Computed values

Q: What does PET-MAD-S 1.6 (machine-learned potential) give for NbWAl10 in P321 (2 + 2 superlattice)?
A: The volume is 15.5 Å³/atom.